1. aqueous cleavage of the B-O bond of B(OH)2-OH by H2O2 (keeping its O-O bond), 3 extra explicit H2O, [etchant] = 1 M, associative pathway: ωB97M-V/C-PCM//B3LYP-D4 (remark: this method missed its lab check) Gibbs energy of the reactant complex relative to the separated reactants (25 °C) 22.2 kJ/mol, Gibbs energy of the first intermediate relative to the separated reactants (adduct, 25 °C) 65.0 kJ/mol, Gibbs energy of the second intermediate relative to the separated reactants (adduct, 25 °C) 55.5 kJ/mol, Gibbs energy of the third transition state relative to the separated reactants (B-O breaks, 25 °C) 53.1 kJ/mol, Gibbs energy of the product complex relative to the separated reactants (25 °C) 23.2 kJ/mol
2. m-HfO2, Mn at the Hf position (Mn(Hf)), charge 0, spin 3/2, about C1 symmetry, nucleus: O with 1 Mn at 1.84 Å and 2 Hf at 2.09 to 2.15 Å, 1.84 Å from the atom with the most spin: HSE principal ¹⁷O hyperfine value (smallest in size) -2.67 MHz, principal ¹⁷O hyperfine value (middle in size) -5.00 MHz, principal ¹⁷O hyperfine value (largest in size) 11.5 MHz, core-polarization part of the isotropic ¹⁷O hyperfine coupling -0.05 MHz
3. Li/In co-doped zinc-blende ZnO (4.17% Li and 4.17% In, as fractions of cation sites), 0 GPa, Zn44Li2In2O48 quasirandom supercell, single configuration: r2SCAN+rVV10 effective coordination number of Zn 4.0, mean bond length of Zn 1.965 Å, effective coordination number of In 4.0, mean bond length of In 2.057 Å, effective coordination number of Li 3.9, mean bond length of Li 1.958 Å
4. Si dangling bond backed by three Si atoms near the interface of SiO2 on Si0.75Ge0.25(001) under strain to Si, 0.8 Å into the Si0.75Ge0.25 from interface 2, total charge 0, reaction: Si• + NH3 → Si-NH2 + H: HSE (remark: one path at one site in one model; the bonds that change differ from those named; the released atom ends up bonded, not free; the products have a lower arrangement; not checked against measurements) energy of the final state relative to the neutral dangling bond alone and NH3 in the gas 0.67 eV
5. F-for-O substitution in amorphous Ga-Zn oxide with 1 Ga to every 1 Zn, O site with Ga–O = 1.80 Å and Zn–O = 1.85, 1.96 Å before defect formation, EF = E_CBM, chemical potentials from ½F2 and ½O2: HSE (remark: a learned potential made the glass; not checked against measurements; one site in one model; the ion has left its site, so it's more like an interstitial near a neutral vacancy) formation energy (charge -1) 0.06 eV
6. ferroelectric t-BaTiO3(001) (P4mm) between (001)-oriented aluminum plates with no voltage across them, 16 cation planes thick, ending in TiO2 below and BaO above, fcc Al strained to fit the film, abrupt single-domain model, polarized away from the top interface, planes counted from the interface that the polarization points away from: r2SCAN+rVV10 (remark: not checked against measurements; an electrode reconstructed) density of states at the Fermi level in cation plane 13 0.010 per eV per cation, density of states at the Fermi level in cation plane 14 0.80 per eV per cation, density of states at the Fermi level in cation plane 15 0.015 per eV per cation, density of states at the Fermi level in cation plane 16 1.1 per eV per cation
7. H* + SiCH3* → Si* + CH4* on Ni(111): harmonic transition-state theory on r2SCAN+rVV10//rev-vdW-DF2 (remark: the same calculation in rev-vdW-DF2 missed its lab check on barriers) log10 of the forward rate constant in s⁻¹ (200 °C, per site at unit coverages) -11.4, log10 of the forward rate constant in s⁻¹ (300 °C, per site at unit coverages) -7.1, log10 of the forward rate constant in s⁻¹ (400 °C, per site at unit coverages) -4.1, log10 of the backward rate constant in s⁻¹ (300 °C, per site at unit coverages) -1.3
8. SiH2I2_ads → SiH2I_ads + I_ads on silicon-terminated tetragonal MoSi2(112): harmonic transition-state theory on rev-vdW-DF2 (remark: this method missed its lab check on barriers) log10 of the forward rate constant in s⁻¹ (200 °C) 10.6, log10 of the forward rate constant in s⁻¹ (300 °C) 10.9, log10 of the forward rate constant in s⁻¹ (400 °C) 11.1, log10 of the backward rate constant in s⁻¹ (300 °C, per site at unit coverages) -0.9, log10 of the reaction probability per collision from the gas (300 °C) -0.8